Calculated properties

1. monoclinic ZrO2 (P21/c), Sr on Zr's site, net spin 1 μB at charge +1 and 0 μB at charge 0: DD-r2SCAN (remark: the same atoms are lower as another defect; from an extrapolated curve; such values missed their lab check) relaxation energy (charge +1, from the geometry of charge 0) 1.30 eV, Huang Rhys factor (charge +1, from the geometry of charge 0) 36
2. 3C-gallium phosphide, substitutional Cl on the P site, overall spin moment 0 μB when the defect charge is +2, 1 μB when it is +1: HISS (remark: one charge is never the lowest (negative U); such values missed their lab check) relaxation energy (charge +2, from the geometry of charge +1) 0.06 eV, Huang Rhys factor (charge +2, from the geometry of charge +1) 1.9, effective phonon energy (charge +2, along the +2/+1 configuration coordinate) 24 meV, relaxation energy (charge +1, from the geometry of charge +2) 0.05 eV, Huang Rhys factor (charge +1, from the geometry of charge +2) 1.8, effective phonon energy (charge +1, along the +2/+1 configuration coordinate) 23 meV
3. tetragonal germanium dioxide, substitutional W on the Ge site, overall spin moment 1 μB when the defect charge is +1, 2 μB when it is 0: DD-r2SCAN (remark: such values missed their lab check) relaxation energy (charge +1, from the geometry of charge 0) 0.91 eV, Huang Rhys factor (charge +1, from the geometry of charge 0) 11, effective phonon energy (charge +1, along the +1/0 configuration coordinate) 81 meV, relaxation energy (charge 0, from the geometry of charge +1) 0.89 eV, Huang Rhys factor (charge 0, from the geometry of charge +1) 11, effective phonon energy (charge 0, along the +1/0 configuration coordinate) 80 meV
4. rutile TiO2 (P42/mnm), Au on Ti's site, net spin 1 μB at charge -2 and 0 μB at charge -3, in a metastable form at charge -2: r²SCAN (remark: depends on the cell's size; a lower state was found; such values missed their lab check) relaxation energy (charge -2, from the geometry of charge -3) 0.60 eV, Huang Rhys factor (charge -2, from the geometry of charge -3) 13, effective phonon energy (charge -2, along the -2/-3 configuration coordinate) 34 meV, relaxation energy (charge -3, from the geometry of charge -2) 0.52 eV, Huang Rhys factor (charge -3, from the geometry of charge -2) 12, effective phonon energy (charge -3, along the -2/-3 configuration coordinate) 27 meV
5. alpha-quartz silica (No. 154), Hf–F complex (Hf_Si–F_O), net magnetization 0 μB (q = +1), 1 μB (q = 0), metastable geometry for q = 0: r²SCAN (remark: it has rearranged away from the named sites; one charge is never the lowest (negative U); from an extrapolated curve; such values missed their lab check) relaxation energy (charge 0, from the geometry of charge +1) 1.56 eV
6. diamond cubic silicon (No. 227), C interstitial, overall spin moment 0 μB when the defect charge is 0, 1 μB when it is -1: DD-r2SCAN (remark: such values missed their lab check) relaxation energy (charge 0, from the geometry of charge -1) 0.17 eV, Huang Rhys factor (charge 0, from the geometry of charge -1) 7.4, effective phonon energy (charge 0, along the 0/-1 configuration coordinate) 23 meV, relaxation energy (charge -1, from the geometry of charge 0) 0.07 eV, Huang Rhys factor (charge -1, from the geometry of charge 0) 3.3, effective phonon energy (charge -1, along the 0/-1 configuration coordinate) 20 meV
7. monoclinic hafnium oxide (No. 14), N–N complex (N_O–N_O), at O sites with 3 Hf neighbors (average 2.08 Å) and 3 Hf neighbors (average 2.08 Å), spin moment 1 μB in the +1 charge state and 0 μB in the 0 charge state: HISS (remark: it has rearranged away from the named sites; one charge is never the lowest (negative U); such values missed their lab check) relaxation energy (charge +1, from the geometry of charge 0) 1.65 eV, Huang Rhys factor (charge +1, from the geometry of charge 0) 64, effective phonon energy (charge +1, along the +1/0 configuration coordinate) 23 meV, relaxation energy (charge 0, from the geometry of charge +1) 1.24 eV, Huang Rhys factor (charge 0, from the geometry of charge +1) 44, effective phonon energy (charge 0, along the +1/0 configuration coordinate) 24 meV
8. β-silicon nitride, C–C complex (C_Si–C_Si), net magnetization 1 μB (q = -1), 0 μB (q = -2), metastable geometry for q = -2: HISS (remark: one charge is never the lowest (negative U); such values missed their lab check) relaxation energy (charge -1, from the geometry of charge -2) 1.20 eV, Huang Rhys factor (charge -1, from the geometry of charge -2) 19, effective phonon energy (charge -1, along the -1/-2 configuration coordinate) 57 meV, relaxation energy (charge -2, from the geometry of charge -1) 0.82 eV, Huang Rhys factor (charge -2, from the geometry of charge -1) 12, effective phonon energy (charge -2, along the -1/-2 configuration coordinate) 57 meV